Calculated properties

PdAuBi₈ in #21 | r2SCAN meta-GGA | energy of formation: 0.03 eV/atom
K₄Cl₂IBr in #13, (2,2) superlattice | DFT (PBE) | energy of formation: -1.85 eV/atom
FeNi₂ in #187 | PET-OMat-S (machine-learned potential) | energy of formation: 0.00 eV/atom
Li2MgGeO4 in C2/m | revPBE+D3(BJ) (remark: doubtful: it includes the strain energy of another functional's geometry) | energy of formation: -2.22 eV/atom
LiGaSe₂ (lithium gallium diselenide) in #164 | PET-OMAD-S+D3(BJ) (machine-learned potential) | energy of formation: -0.80 eV/atom
TiWC in P3m1 | DFT-LDA | energy of formation: -0.52 eV/atom
HfZrTiSnO8 in C222, 2 + 2 superlattice | DFT (PBEsol) | energy of formation: -2.98 eV/atom
Co₂NiPdSi₃Ge in #6, (2,2) superlattice | DFT (PBE) | energy of formation: -0.44 eV/atom
PbSnSeTe in #160 | DFT (PBE) | energy of formation: -0.42 eV/atom
HfTiSi2C4 in P3m1, 2 + 2 superlattice | DFT (PBEsol) | energy of formation: -0.02 eV/atom
Hf₂SiGeO₈ in #82 | r2SCAN meta-GGA (remark: doubtful: it includes the strain energy of another functional's geometry) | energy of formation: -3.17 eV/atom
VTaC₂ in #166 | AM05 (remark: doubtful: it includes the strain energy of another functional's geometry) | energy of formation: -0.54 eV/atom